OFR2 gives the V_Al (q = 0) defect (next to 8 Al and 4 Mo) in TiNbMo2Al12 (space group No. 139) (32-atom supercell) an electronic DOS in a window of about ±0.4 eV centered on the Fermi energy of 0.248 states/eV per atom. vdW-DF2 predicts that a (100)-oriented surface of CdHg2S3 (space group No. 119) (8.3 Å slab) (remark: doubtful: it includes the strain energy of another functional's geometry) has a specific surface energy of 0.32 J/m². DFT-r2SCAN predicts that ZrTi3Au4In8 (space group I4/mmm) has an electronic DOS in a window of about ±0.4 eV centered on the Fermi energy of 0.494 states/eV per atom and a ΔH_mix relative to TiAuIn2 (P4/mmm) and ZrAuIn2 (P4/mmm) of 4.087 meV per atom. Experiment gives Co2B (I4/mcm) a band gap of 0 eV (a metal, no gap). DFT-HSE06 predicts that dicobalt boride (space group No. 140) has a calculated band gap of 0.00 eV. DFT-PBEsol gives a (100)-oriented surface of YScGa (space group No. 129) (8.5 Å slab) a calculated band gap of 0.00 eV. HISS+SOC gives BaAlAsPO8 (space group P3m1) a volume per atom of 14.0 Å3/atom. r2SCAN-L gives Ir4Pt2Al3Co3 (space group I4/mmm) (remark: doubtful: it includes the strain energy of another functional's geometry) a formation enthalpy of -0.44 eV atom⁻¹. DFT-HSE06 gives a (100)-oriented surface of Co2Ge3O8 (space group No. 12) (4.8 Å slab) a CBM depth below vacuum of 2.45 eV. HSEsol gives a two-dimensional (2D) nanosheet of TaMoS2Se2 (space group No. 10) (2-layer) a work function Φ of 5.73 eV. DFT-r2SCAN predicts that a (100)-oriented surface of Hf4RuRh3 (space group No. 139) (11.3 Å slab) has an electronic DOS in a window of about ±0.2 eV centered on the Fermi energy of 0.560 states/eV per atom. DFT-r2SCAN predicts that Mg5VO6 (space group No. 12) has a unit-cell edge length a of 5.176 Å, a cell parameter along the b axis of 8.968 Å and a lattice parameter c of 5.174 Å. MACE-MPA-0 (machine-learned potential) gives a neutral N interstitial in Be12Au (space group I4/mmm) (52-atom cell, Au-rich) a defect formation enthalpy ΔH_f of 0.27 eV. DFT-r2SCAN predicts that the Sb_Sn defect in stannite Ag2ZnSnTe4 (1-in-4 replacement) has a unit-cell edge length a of 6.296 Å, a lattice parameter c of 13.04 Å, a ⟨d_NN⟩ (dopant site, 4-fold coordination) of 2.898 Å and a change in average atomic volume of 0.444 %. HISS gives the V_P (q = 0) defect in a sheet of ZrP2O6F2 (33-atom supercell) a calculated largest spacing between adjacent energy levels near the Fermi level of 3.718 eV, a calculated ε(lowest unoccupied) − ε(highest occupied) of 3.718 eV, a M_tot per cell of 1 Bohr magnetons and a largest atomic spin magnetic moment of 0.411 Bohr magnetons. DFT-PBEsol gives a (110)-oriented surface of MnPdGa2 (space group No. 123) (5.9 Å slab) an electronic DOS in a window of about ±0.2 eV centered on the Fermi energy of 0.662 states/eV per atom, a spin polarization ratio near the Fermi energy of -23.70 % and a largest atomic spin magnetic moment of 3.315 Bohr magnetons. rev-vdW-DF2 gives the Mo_Te (q = 0) defect in ordered W0.75Mo0.25S1.5Te0.5 (space group No. 187) (36-atom supercell) (remark: doubtful: the moment doesn't fit the electron count, so bands are partly filled on this k-mesh) a M_tot per cell of 1.642 Bohr magnetons and a largest atomic spin magnetic moment of 0.739 Bohr magnetons. HISS gives a (10-11)-oriented surface of Nb6Cr7 (space group No. 166) (12.5 Å slab) (remark: doubtful: it includes the strain energy of another functional's geometry) a specific surface energy of 3.05 J/m². rVV10 predicts that Ta2Ge (space group No. 140) has an electronic DOS in a window of about ±0.4 eV centered on the Fermi energy of 0.623 states/eV per atom. DFT-r2SCAN predicts that a (10-10)-oriented surface of La3IrNi2Zn3 (space group No. 189) (6.2 Å slab) has a specific surface energy of 1.14 J/m². DD-RSH-CAM predicts that the Si_N defect (site 6 of 8) in ZnN6 (space group No. 5) (1-in-48 replacement) has a calculated largest spacing between adjacent energy levels near the Fermi level of 4.284 eV, a calculated ε(lowest unoccupied) − ε(highest occupied) of 4.284 eV, a M_tot per cell of 1 Bohr magnetons and a largest atomic spin magnetic moment of 0.304 Bohr magnetons. TASK gives the (010) surface of MoCr (space group Cmmm) (8.5 Å film) a work function Φ of 4.24 eV. r2SCAN+SOC gives CaAg2GeF8 (space group Cmmm) (remark: doubtful) a direction-averaged hole mass m_h (harmonic mean) of 6.945 m_e. MACE-MPA-0 (machine-learned potential) predicts that ordered GeSe0.5Te0.5 (space group No. 160) has a G_VRH of 12.49 GPa, a Hill-averaged Young's modulus of 32.92 GPa, a C11 of 75.19 GPa, a C12 of 23.21 GPa, a C13 of 20.29 GPa and a C33 of 27.73 GPa. DFT-r2SCAN gives Cu substituting for Hg in CsLiHgSe2 (space group Cmme) (1 in 6) a calculated largest spacing between adjacent energy levels near the Fermi level of 2.266 eV and a calculated ε(lowest unoccupied) − ε(highest occupied) of 0.085 eV.